| Formula | Space group | System | Theory | Remark | Result |
|---|---|---|---|---|---|
| rutile MgF₂ | No. 136 | vanadium substituting for magnesium | HSE06 | this method missed its lab check | highest stable charge q 2 e; lowest thermodynamically stable charge state 0.00 e |
| rhombohedral Sb2Te3 | R-3m | Be on Sb's site | DD-RSH-CAM | this method missed its lab check | highest stable charge q 0.00 e; lowest thermodynamically stable charge state -1 e |
| gold adatom on a single layer of TiS₃ in vacuum, with no substrate | - | - | dielectric-dependent range-separated hybrid r2SCAN | - | highest accessible stable charge state q 1 e; minimum stable charge state 0.00 e |
| zinc-blende BAs | - | titanium substituting for boron | DD-RSH-CAM | this method missed its lab check | highest stable charge q 1 e; lowest thermodynamically stable charge state -1 e |
| tetragonal Al₂SbAs | No. 115 | potassium substituting for aluminum, ordered phase of the alloy | HSE06 | a further charge may be stable | highest stable charge q 1 e; lowest thermodynamically stable charge state -2 e |
| zinc-blende BP | No. 216 | interstitial platinum | HSE06 | a lower state may be missing; a further charge may be stable; a charge may not be stable; this method missed its lab check | highest stable charge q 2 e |
| cubic In₃AlAs₄ | No. 215 | bismuth substituting for aluminum, ordered phase of the alloy | r2SCAN+rVV10 with HSE06 band edges | a charge may not be stable | highest stable charge q 2 e |
| YAG (Y3Al5O12) | Ia-3d | interstitial Pd | DD-RSH-CAM | a lower state may be missing; a further charge may be stable; the carriers may be the host's own; a charge may not be stable; this method missed its lab check | highest stable charge q 4 e |
| cubic Al₄Sb₃As | No. 215 | silicon substituting for antimony, ordered phase of the alloy | HSE06 | not checked against measurements | highest stable charge q 0.00 e; lowest thermodynamically stable charge state -1 e |
| cubic InAl₃P₄ | No. 215 | tantalum substituting for indium, ordered phase of the alloy | r2SCAN with HSE06 band edges | - | highest stable charge q 2 e; lowest thermodynamically stable charge state 0.00 e |
| rhombohedral Bi2Te3 | R-3m | Sn on Bi's site | DD-RSH-CAM | a further charge may be stable; this method missed its lab check | highest stable charge q 0.00 e; lowest thermodynamically stable charge state -1 e |
| Ta3N5 | Cmcm | vanadium (V, which isn't a vacancy) on Ta's site, on the 8f site with 6 N neighbours at a mean 2.09 Å | r2SCAN with HSE06 band edges | this method missed its lab check | highest stable charge q 4 e; lowest thermodynamically stable charge state -2 e |
| cubic Sc2O3 | Ia-3 | interstitial Ag | HSE06 | a further charge may be stable; a lower state may be missing; this method missed its lab check | highest stable charge q 3 e |
| rhombohedral Bi₃SbTe₆ | No. 166 | interstitial gold, ordered phase of the alloy | HSE06 | a lower state may be missing; a charge may not be stable; a further charge may be stable; this method missed its lab check | highest stable charge q 1 e; lowest thermodynamically stable charge state -1 e |
| wurtzite BeO | No. 186 | tungsten substituting for beryllium | DD-RSH-CAM | a further charge may be stable | highest stable charge q 4 e; lowest thermodynamically stable charge state -4 e |
| rhombohedral Pb₂ZrTiO₆ | No. 160 | palladium substituting for titanium | DD-RSH-CAM | a further charge may be stable | highest stable charge q 0.00 e; lowest thermodynamically stable charge state -4 e |